Calculated properties

| compound | symmetry | system | theory | remark | result | observed |
|---|---|---|---|---|---|---|
| monoclinic Sc3Y2N5 (scandium yttrium nitride) | C2/m | with the lattice vectors of Sc3In2N5 | PBEsol | - | average nearest-neighbor distance 2.227 Å; mean distance between the yttrium site and the 6 closest atoms 2.321 Å | - |
| trigonal CsCu3S2 (cesium copper sulfide) | P-3m1 | uniaxially strained by -4.5% along [1-100], zero transverse strain | HSE06 | - | calculated minimum direct band gap 2.496 eV | - |
| rhombohedral LaY4As5 (lanthanum yttrium arsenide) | R-3m | - | r2SCAN | - | atomic volume 25.7 A^3/atom | - |
| WPCl | - | atomically thin sheet, isotropic in-plane strain of +2% | HSE06@PBE | doubtful | EA 5.08 eV | - |
| orthorhombic SnWO5 (tin tungsten oxide) | Amm2 | -1% isotropic strain within the (010) plane | PBEsol | - | distance from O to its farthest first-shell neighbor 2.055 Å; strain along the (010) plane normal 0.605 % | - |
| monoclinic Co3NiSi4 (cobalt nickel silicide) | P21 | +4.5% isotropic strain within the (100) plane | PET-OMat-S (machine-learned potential) | - | atomic volume 11.6 A^3/atom | - |
| monoclinic MgMo4Al intermetallic | C2/m | - | PET-OMat-S (machine-learned potential) | - | isotropic shear modulus μ (Hill approximation) 61.47 GPa; Hill Young's modulus E_H 161.4 GPa; Poisson's ratio from the Hill-averaged bulk and shear moduli 0.313; polycrystalline longitudinal elastic wave velocity v_l 5.521 km s⁻¹; v_t (polycrystal) 2.881 km s⁻¹; θ_D from elastic constants 378.8 K | - |
| tetragonal NbNiAl2 intermetallic | I-4m2 | - | PBEsol | - | atomic volume 14.4 A^3/atom | - |
| tetragonal Ba6SnSiO10 | I-42m | - | PBEsol | - | electron effective mass m* 0.54 m_0 | - |
| cubic Cd3ZnS4 (cadmium zinc sulfide) | P-43m | +1% isotropic strain within the (001) plane | r2SCAN | without LO-TO splitting | maximum zone-center phonon frequency (no LO-TO splitting) 297 cm⁻¹ | - |
| simple cubic Bi | - | - | PBEsol | - | incompressibility 53 GPa | Bi (R-3m): bulk modulus = 31.5 GPa (298 K, isothermal) |
| tetragonal TlAl2P3 (thallium aluminum phosphide) | I-4m2 | - | PET-OMat-S (machine-learned potential) | - | atomic volume 23.0 A^3/atom | - |
| monoclinic TaNbO5 (tantalum niobium oxide) | P2/m | +1.5% isotropic strain within the (001) plane | PBE | doubtful | harmonic mean of the directional hole effective masses 5.896 m_0 | - |
| Ir2PtNiSi4 | Pm | - | PBEsol | - | atomic volume 13.9 A^3/atom | - |
| ReSTe | P-3m1 | - | PBE+D3(BJ) | without LO-TO splitting | maximum zone-center phonon frequency (no LO-TO splitting) 399 cm⁻¹ | - |
| rhombohedral BiFeO3 | R3c | - | PBEsol | doubtful | harmonic mean of the directional hole effective masses 2.860 m_0 | - |
| PbFCl-type CaHBr | - | +1% isotropic strain within the (001) plane | SevenNet-l3i5+D3(BJ) (machine-learned potential) | - | energy difference ΔE with respect to the unstrained lattice 0.899 meV atom⁻¹; average in-plane stress (tensile positive) 0.737 GPa | - |
| Sn3S2Se | P-3m1 | - | PBEsol | - | isotropic shear modulus μ (Hill approximation) 32.96 GPa; Hill Young's modulus E_H 83.46 GPa; c11 102.2 GPa; c12 31.14 GPa; c13 46.07 GPa; c33 84.03 GPa | - |
| trigonal Mo2SSe3 | P3m1 | - | LDA | - | atomic volume 18.7 A^3/atom | - |
| tetragonal TaVSe5 (tantalum vanadium selenide) | I4mm | at 0.5 GPa | PBEsol | - | lattice constant a 6.568 Å; cell parameter along the c axis 11.62 Å; D_calc 4.154 g/cc; average nearest-neighbor distance 2.324 Å; shortest Ta nearest-neighbour distance 2.352 Å; distance from Ta to its farthest first-shell neighbor 2.450 Å | - |
| orthorhombic PbMgCdSn2S5 | Fmm2 | ordered I4mm structure with 0% unlike-atom pairs | PBE | - | lattice constant a 5.766 Å; unit cell dimension b 5.789 Å; cell parameter along the c axis 28.24 Å; D_calc 5.225 g/cc; average nearest-neighbor distance 2.697 Å | - |
| rhombohedral Nb3V3As2 (niobium vanadium arsenide) | R32 | under uniaxial strain of +1.6% in the [11-20] direction | PBE | doubtful | DOS within ~0.2 eV of E_F 0.571 states/eV per atom | - |
| wurtzite MnO | P63mc | spins alternating (0001) planes | PBEsol | doubtful | DOS within ~0.4 eV of E_F 0.086 states/eV per atom | - |
| tetragonal Fe6PtAg intermetallic | P4/mmm | - | r2SCAN | - | calculated band gap E_g 0.00 eV | - |